First-principles data

When nitrogen incorporated on the oxygen sublattice in theta-alumina (O site type: 3 × Al at mean 1.83 Å, spin polarization 1 μB at q = +2 and 0 μB at q = +1, metastable minimum used for q = +1) is calculated with r2SCAN meta-GGA (remark: such barriers missed their lab check, and real ones can be far lower), the ΔEb for electron capture, q = +2 (classical, from potential energy curves along the configuration coordinate) is 2.12 eV. We ran r2SCAN meta-GGA on an oxygen–boron defect pair (O_{N}–B_{Si}) in beta-silicon nitride (N site type: 3 × Si at mean 1.74 Å, spin polarization 1 μB at q = -1 and 0 μB at q = -2, metastable minimum used for q = -2) (remark: one charge is never the lowest (negative U); the pair isn't bound at some charges; from an extrapolated curve; such barriers missed their lab check, and real ones can be far lower) and found that its classical barrier for hole capture at charge state -2 (configuration-coordinate diagram) is 1.67 eV. We ran HSE06 hybrid DFT on tellurium incorporated on the oxygen sublattice in bixbyite indium oxide (total magnetic moment 1 μB for q = +3 and 0 μB for q = +2, metastable configuration at q = +2) (remark: it has rearranged away from the named sites; one charge is never the lowest (negative U); the host also self-traps holes; such barriers missed their lab check, and real ones can be far lower) and found that its classical barrier for hole capture at charge state +2 (configuration-coordinate diagram) is 0.12 eV. When a vacancy–magnesium defect pair (V_{O}–Mg_{Zn}) in wurtzite zinc oxide (net spin moment: 1 μB for charge +1, 0 μB for charge 0) is calculated with r2SCAN meta-GGA (remark: one charge is never the lowest (negative U); the pair isn't bound at some charges; such barriers missed their lab check, and real ones can be far lower), the ΔEb for electron capture, q = +1 (classical, from potential energy curves along the configuration coordinate) is 0.02 eV. When a silicon–carbon defect pair (Si_{Hf}–C_{O}) in baddeleyite-type hafnium oxide (O site in a shell of 4 Hf, mean radius 2.20 Å, charge states -1 and -2 with net moments of 1 μB and 0 μB respectively) is calculated with HISS (remark: one charge is never the lowest (negative U); such barriers missed their lab check, and real ones can be far lower), the ΔEb for electron capture, q = -1 (classical, from potential energy curves along the configuration coordinate) is 0.40 eV and the non-radiative electron-capture barrier by Marcus theory, starting from charge state -1 is 0.39 eV. We ran HISS on Mg on Si's site in 3C-SiC [F-43m] (net spin 1 μB at charge -1 and 0 μB at charge -2) (remark: from an extrapolated curve; such barriers missed their lab check, and real ones can be far lower) and found that its classical barrier for hole capture at charge state -2 (configuration-coordinate diagram) is 0.75 eV. When a hydrogen–tantalum defect pair (H_{i}–Ta_{Hf}) in HZO [No. 7] (total magnetic moment 1 μB for q = -1 and 0 μB for q = -2, metastable configuration at q = -1) is calculated with HISS (remark: a lower electronic state was found; such barriers missed their lab check, and real ones can be far lower), the ΔEb for electron capture, q = -1 (classical, from potential energy curves along the configuration coordinate) is 0.04 eV and the non-radiative electron-capture barrier by Marcus theory, starting from charge state -1 is 0.03 eV. We ran DD-r²SCAN on mercury incorporated on the magnesium sublattice in rock-salt magnesium oxide (net spin moment: 0 μB for charge 0, 1 μB for charge -1) (remark: from an extrapolated curve; such barriers missed their lab check, and real ones can be far lower) and found that its ΔEb for electron capture, q = 0 (classical, from potential energy curves along the configuration coordinate) is 0.04 eV. When an oxygen–nitrogen defect pair (O_{i}–N_{Ge}) in alpha-germanium (net spin moment: 1 μB for charge 0, 0 μB for charge -1) is calculated with HSE06 hybrid DFT (remark: from an extrapolated curve; such barriers missed their lab check, and real ones can be far lower), the ΔEb for electron capture, q = 0 (classical, from potential energy curves along the configuration coordinate) is 0.02 eV, the non-radiative electron-capture barrier by Marcus theory, starting from charge state 0 is 0.01 eV, the classical barrier for hole capture at charge state -1 (configuration-coordinate diagram) is 0.00 eV and the Marcus barrier height for hole trapping at the defect with charge -1 is 0.00 eV.